{"compound": "Ta₄Ag₇PdCu₄", "space_group": "I4mm, #107", "method": "r2SCAN", "formation energy [eV/atom]": 0.19}
{"compound": "Cs₃Rb₂CuBi₂", "space_group": "R-3m, #166", "method": "WC", "remark": "doubtful: it includes the strain energy of another functional's geometry", "formation energy [eV/atom]": -0.31}